Formula	Symmetry	Method	Remark	Energy relative to the composition-weighted average of CdV2O6 and CdNb2O6 in their Amm2 forms [meV/atom]
CdNbVO6	Amm2	PET-OMAD-S+D3(BJ) (machine-learned potential)	doubtful: the cell and its end members may not have kept one structure	6.601